Q: What does PBEsol give for Co₅Ge₃ (101̄1) [No. 193] (thickness t = 7.4 Å)?
A: The workfunction is 4.65 eV.

Q: What does r2SCAN give for Ni₂PdSn₄ (001) [No. 12] (thickness t = 10.1 Å)?
A: The workfunction is 4.37 eV.

Task: estimate the r2SCAN result for a (001)-cut slab of AgInSr₃ (thickness ≈ 11 Å, indexed as {110} in the underlying tetragonal cell, Tl substituted for the outermost In).
Answer: workfunction 2.91 eV

Task: estimate the r2SCAN result for LiSSb (010) [No. 11] (thickness t = 19.6 Å).
Answer: workfunction 4.30 eV

Q: What does r2SCAN give for the (100) surface of Ti6RhNi5 [C2/m] (19.1 Å film)?
A: The workfunction is 4.05 eV.

Task: estimate the HSE06 result for Zn₃Zr₂ (001) [No. 63] (thickness t = 8.4 Å).
Answer: workfunction 4.07 eV

Q: What does HSE06 give for AuCaZn₃ (100) [No. 107] (thickness t = 6.1 Å) (remark: doubtful)?
A: The workfunction is 3.44 eV.

Task: estimate the TASK result for Nb₄Se₈Sn (001) [No. 216] (thickness t = 5.3 Å).
Answer: workfunction 4.76 eV

Task: estimate the BEEF-vdW result for the (101) surface of Mg4SnSb [P4/mmm] (3.9 Å film).
Answer: workfunction 3.13 eV

Q: What does PBEsol give for a (110) film of CaSc4Pd5 (about 9 Å thick (on the ordered crystal's own axes), with Ba for the outermost Ca)?
A: The workfunction is 3.10 eV.

Q: What does PBEsol give for a freestanding sheet of PtSe₆V₂ [No. 12] (layer count 1)?
A: The workfunction is 5.23 eV.

Task: estimate the HSE06 result for MgPd₂Zr (110) [No. 123] (thickness t = 4.5 Å) (remark: doubtful).
Answer: workfunction 3.66 eV

Q: What does PBEsol give for a (111) film of IrRh3 (about 11 Å thick, with Sb for the outermost Ir)?
A: The workfunction is 4.79 eV.

Q: What does PBEsol give for Ga₂MnNi₃ (112̄0) [No. 164] (thickness t = 8.1 Å)?
A: The workfunction is 4.84 eV.

Task: estimate the HSE06 result for a (101̄0)-cut slab of Ga₂Mg₆Mn (film thickness ~14 Å, plane indexed on the ordered lattice, In replacing the outermost Ga atoms) (remark: doubtful).
Answer: workfunction 3.90 eV

Q: What does r2SCAN give for NbPdSi (010) [No. 62] (thickness t = 7.5 Å)?
A: The workfunction is 4.38 eV.